Computed values

## La3LuO6 (P3m1), at 20 GPa
HSE06+BSE results
n(589 nm) with excitonic effects: 2.228

## spinel Ga2O4Zn, at 3 GPa
HSE06+BSE results
n(589 nm) with excitonic effects: 1.958
experiment: Ga2O4Zn (spinel, Fd-3m) at ambient pressure: refractive index = 2.074 (single crystal, at 300 nm, ellipsometry)

## trigonal AlCNSi (P3m1, no. 156)
G0W0+BSE results
n(589 nm) with excitonic effects: 2.474

## tetragonal GaInLi2O4 (I-4, no. 82), at 6 GPa
HSE06+BSE results
n(589 nm) with excitonic effects: 1.969

## cubic AlB3N4 (P-43m, no. 215), at 16 GPa
HSE06+BSE results
n(589 nm) with excitonic effects: 2.133

## orthorhombic CdMgS4Zn2 (Amm2, no. 38)
HSE06+BSE results
n(589 nm) with excitonic effects: 2.550

## rhombohedral LaGaO3 (R-3c)
HSE06+BSE results
n(589 nm) with excitonic effects: 2.180

## InAl5N6 (P31m)
HSE06+BSE results
n(589 nm) with excitonic effects: 2.294

## wurtzite MgTe (P63mc, no. 186), +4.5% shear strain between [11-20] and [1-100]
HSE06+BSE results
n(589 nm) with excitonic effects: 2.747

## tetragonal GaO2SY (P4mm, no. 99)
HSE06+BSE results
n(589 nm) with excitonic effects: 2.261

## SrMg3O4 (Cmmm)
HSE06+BSE results
n(589 nm) with excitonic effects: 1.904

## wurtzite BeSe
HSE06+BSE results
n(589 nm) with excitonic effects: 2.585

## Ge3O4 (P21/c)
HSE06+BSE results
n(589 nm) with excitonic effects: 2.549

## Be4Si3CN8 (C2), -1.2% uniaxial strain along [001]
HSE06+BSE results
n(589 nm) with excitonic effects: 2.176

## orthorhombic CdMg2O8Sn2Zn (Imm2, no. 44)
HSE06+BSE results
n(589 nm) with excitonic effects: 2.026

## tetragonal Al2Ga3N6Sc (P-4m2, no. 115)
HSE06+BSE results
n(589 nm) with excitonic effects: 2.396

## CsLiS (P-6m2)
HSE06+BSE results
n(589 nm) with excitonic effects: 2.216

## trigonal As2MgO6 (P-31m, no. 162)
G0W0+BSE results
n(589 nm) with excitonic effects: 1.857

## trigonal MgO6Zn5 (P-3m1, no. 164), +1% uniaxial strain along [0001], other dimensions held
HSE06+BSE results
n(589 nm) with excitonic effects: 2.109

## hexagonal CsO2Y (P63/mmc, no. 194)
HSE06+BSE results
n(589 nm) with excitonic effects: 2.115

## normal spinel Al2MgO4, +1.2% uniaxial strain along [111]
HSE06+BSE results
n(589 nm) with excitonic effects: 1.779
experiment: unstrained Al2MgO4 (spinel, Fd-3m): refractive index = 1.72 (visible light)

## GaB3N4 (P-43m)
HSE06+BSE results
n(589 nm) with excitonic effects: 2.248

## BaAl2O4 (Ama2), +2% biaxial strain in the (001) plane
HSE06+BSE results
n(589 nm) with excitonic effects: 1.793
experiment: unstrained BaAl2O4 (P63): refractive index = 1.683 (at 589 nm)

## orthorhombic Ca3MgO4 (Cmmm, no. 65)
HSE06+BSE results
n(589 nm) with excitonic effects: 1.919

## monoclinic Ga2InN4Sc (C2/m, no. 12)
HSE06+BSE results
n(589 nm) with excitonic effects: 3.012

## rhombohedral AlGa3N4 (R3m, no. 160)
HSE06+BSE results
n(589 nm) with excitonic effects: 2.351

## monoclinic B3Ca5FO9 (Cm, no. 8), +0.75% uniaxial strain along [010]
HSE06+BSE results
n(589 nm) with excitonic effects: 1.751

## monoclinic CaO4Rb2Th (P2/m, no. 10), +1.2% biaxial strain in the (010) plane
HSE06+BSE results
n(589 nm) with excitonic effects: 1.961

## tetragonal Ca2OTe (P4/nmm, no. 129)
G0W0+BSE results
n(589 nm) with excitonic effects: 2.401

## cubic HfPtSi (F-43m, no. 216), -1% uniaxial strain along [001]
HSE06+BSE results
n(589 nm) with excitonic effects: 4.516

## 8H-CSi, +1% biaxial strain in the (0001) plane, other dimensions held
HSE06+BSE results
n(589 nm) with excitonic effects: 2.739
experiment: unstrained CSi (hexagonal, P63mc): refractive index = 2.62 (single crystal, at 691.1 nm, 298 K)

## tetragonal AgB2CuS4 (I-4, no. 82), +2.4% biaxial strain in the (100) plane, other dimensions held
HSE06+BSE results
n(589 nm) with excitonic effects: 2.861